Computed values

| Crystal | Case | Theory | Remark | min. O-Mg bond distance [Å] | Longest O–Mg bond [Å] | O–N bond length to the adsorbate [Å] |
|---|---|---|---|---|---|---|
| bare MgO(100) | surface O atom (bonded to 4 Mg, and to N of the adsorbate; 0.6 Å above the adsorbate-free surface's top heavy atom) beside reacted NF3 (split into FN (on Mg and O) and 2 × F (on Mg)), coverage 0.71 per nm² | r2SCAN+rVV10 | other products may be lower | 2.30 | 2.46 | 1.22 |